Simulation summary

| Formula | Space group | Method | Remark | Heat of formation [eV per atom] |
|---|---|---|---|---|
| ZrSn5N8 | R-3m, No. 166 | r²SCAN | doubtful: two programs disagree under PBEsol | -0.18 |
| Hf2RuSi2 | Immm, No. 71 | r²SCAN | - | -0.90 |
| RuPd2NiGe2 | P-4m2, No. 115 | r²SCAN | - | -0.29 |
| BAl3P2Sb2 | Cm, No. 8 | LDA | doubtful: it includes the strain energy of another functional's geometry | -0.08 |
| AuAlS2 | R-3m, No. 166 | PBEsol | - | -0.74 |
| Ti3Te | Pm-3m, No. 221 | HSE06 | doubtful: it includes the strain energy of another functional's geometry | -0.35 |
| Ni3Cu2Ge | Cmmm | HSE06 | - | -0.11 |
| hafnium diselenide (HfSe2) | Fddd, No. 70 | r²SCAN | - | -1.50 |
| Ba2LaBiO6 | Fm-3m | r²SCAN | - | -2.62 |
| LiMgN3O6 | R3m, No. 160 | PBEsol | - | -0.96 |
| NiCu4 | I4/m | LDA | doubtful: it includes the strain energy of another functional's geometry | 0.01 |
| Ag2Zn2AlInSe6 | P1, No. 1 | r2SCAN+D3(BJ)-ATM | - | -0.67 |
| MgPb3SnS5 | R3m, No. 160 | r²SCAN | - | -0.79 |
| HfNiCu | I4mm | RPA@r2SCAN | - | -0.34 |
| As4Se3O4 | Amm2 | r²SCAN | - | -0.35 |
| ErSc3In2N6 | P3m1, No. 156 | PBEsol | - | -1.23 |
| NiAlP | F-43m | r2SCAN+rVV10 | - | -0.56 |
| KYS2 | P-3m1, No. 164 | HSE06 | - | -2.04 |
| CuAl3P2Se2 | P-4m2 | LAK | doubtful: it includes the strain energy of another functional's geometry | -0.75 |
| YAg2GaSi | Cmcm, No. 63 | BEEF-vdW | - | -0.32 |
| Ta5NbC6 | P-62m, No. 189 | PET-OMAD-S (machine-learned potential) | - | -0.20 |
| HfMoVN3 | Imm2 | TM | - | -1.05 |
| C15 ZrCr2 | Fd-3m, No. 227 | r²SCAN | - | 0.17 |
| K2SrZn2S4 | C2/m, No. 12 | LDA | doubtful: it includes the strain energy of another functional's geometry | -1.32 |